Simulation summary

Formula & Space group & Method & Result \\
\hline
LiBe$_2$AlGe$_4$S$_8$Cl$_8$ & C2 & DFT-r2SCAN & D$_{calc}$ 2.43 g cm⁻³; energy relative to competing phases 22 meV per atom; atomization energy per atom 3.66 eV/atom \\
CaPtO$_3$ & R-3 & DFT-r2SCAN & D$_{calc}$ 7.38 g cm⁻³; energy relative to competing phases 76 meV per atom; atomization energy per atom 4.97 eV/atom \\
CaPtO$_2$ & C2/m & DFT-r2SCAN & D$_{calc}$ 8.33 g cm⁻³; energy relative to competing phases 110 meV per atom; atomization energy per atom 5.19 eV/atom \\
ScHf3Zr2CuTe2 & Amm2 & r2SCAN+rVV10 & D$_{calc}$ 9.54 g cm⁻³; energy relative to competing phases 34 meV per atom; atomization energy per atom 5.63 eV/atom; density of states at the Fermi level 0.59 per eV per atom \\